DFT results

We ran PBEsol on RbPbBi (P6₃mc) (remark: doubtful) and found that its static relative permittivity is 20.9.
We ran r²SCAN on KRuO₃ (R3̄) and found that its DOS within ~0.2 eV of E_F is 0.479 states/eV per atom.
When Ag₃NbS₃Se (R3m) is calculated with r²SCAN, the calculated E_g^dir is 2.126 eV.
When Ta4Co7Ag (R-3m) (-3% uniaxial strain along [1-100]) is calculated with r²SCAN+rVV10, the DOS within ~0.4 eV of E_F is 1.026 states/eV per atom, the electron spin polarization in an energy window around E_F is -1.09 % and the maximum atom-resolved spin moment is 1.671 μB.
When In₄Ga₂Se₅S (P3m1) (under an applied pressure of 4 GPa) is calculated with HSE06+D3, the a-axis length is 3.814 Å, the cell parameter along the c axis is 23.52 Å, the density ρ is 5.750 g/cm³, the average distance from each atom to its closest neighbor is 2.524 Å, the shortest In nearest-neighbour distance is 2.486 Å and the maximum distance from In to its first-shell neighbors is 2.727 Å.
We ran BEEF-vdW on FeAuAs₄ (P2/m) and found that its heat of formation is -0.02 eV per atom.
We ran rev-vdW-DF2 on BAl₄N₂P₃ (I4̄m2) (remark: doubtful: it includes the strain energy of another functional's geometry) and found that its heat of formation is -0.70 eV per atom.
When Mn2Co3In (Cmmm) (on the lattice of Mn2Co3Al) is calculated with optPBE-vdW, the net magnetic moment μ is 1.35 μB per atom.
When In₂B₄P₃Sb₃ (P3m1) is calculated with HSE06 (remark: doubtful: it includes the strain energy of another functional's geometry), the heat of formation is 0.14 eV per atom.
We ran TPSS on ordered LaAs₀.₈Sb₀.₂ (R3̄m) and found that its DOS within ~0.2 eV of E_F is 0.136 states/eV per atom.
We ran PET-OMat-S (machine-learned potential) on Zn₂Pb₃S₃Se₂ (R3̄m) (remark: without LO-TO splitting) and found that its ω_max(Γ) is 248 1/cm.
We ran PET-MAD-S 1.6 (machine-learned potential) on tungsten(V) oxide (W₂O₅) (C2/c) ((001) biaxial strain, ε = -1%) and found that its strain energy is 3.019 meV/atom and its avg. in-plane stress (+ = tension) is -3.739 GPa.
We ran rVV10 on C10H11NTe (P-1) (at 1 GPa) and found that its conduction-band effective mass is 1.99 mₑ.
When Nb (Im-3m) (+0.8% biaxial strain in the (110) plane) is calculated with PBEsol, the calculated bandgap is 0.00 eV. Experiment gives unstrained Nb (Im-3m) a band gap of 0 eV (a metal, no gap).
We ran PBEsol+DMFT on B11 TiAu (P4/nmm) ((001) biaxial strain, ε = -1%) and found that its maximum PM-phase persistent d-shell moment is 0.109 μB, its highest instantaneous on-site magnetic moment of the d electrons is 1.655 μB and its mass enhancement factor is 1.145.
When C₅₆H₆₂Si₂ (P1̄) is calculated with DD-r²SCANH, the calculated E_g^dir is 2.667 eV.
We ran PET-OMat-S (machine-learned potential) on Co₂In₃ (P3̄m1) (remark: without LO-TO splitting) and found that its ω_max(Γ) is 216 1/cm.
We ran PBEsol on Sc9Al3O2 (P-3m1) (-3.6% uniaxial strain along [11-20]) and found that its volume is 17.5 A^3/atom.
When SrRu₂GeAs (Cm) is calculated with PET-OMAD-S (machine-learned potential), the heat of formation is -0.59 eV per atom.
When Sr₇In₃O₂ (Cmmm) (uniaxial strain ε = -2% along [100]) is calculated with PBEsol, the DOS within ~0.4 eV of E_F is 0.455 states/eV per atom, the strain energy is 1.956 meV/atom and the σ_uniaxial (tensile > 0) is -1.117 GPa.
We ran PBEsol on HgIn₄P₄Se (R3m) (fixed HgIn₄P₄S cell) and found that its calculated E_g^dir is 0.328 eV.
When VReFe4 (F-43m) (-1% biaxial strain in the (001) plane) is calculated with LDA, the strain energy is 3.621 meV/atom and the avg. in-plane stress (+ = tension) is -5.291 GPa.
When RuPt₂PdSi₄ (Pm) is calculated with LAK, the calculated bandgap is 0.00 eV.
When KTaO₂ (R3m) is calculated with PBEsol, the stiffness matrix element C13 is 51.56 GPa, the stiffness matrix element C33 is 312.7 GPa, the stiffness matrix element C44 is 62.30 GPa, the Poisson's ratio (Voigt–Reuss–Hill average) is 0.247, the longitudinal sound speed in the polycrystalline material is 5.821 km/s and the polycrystalline shear wave velocity is 3.375 km/s.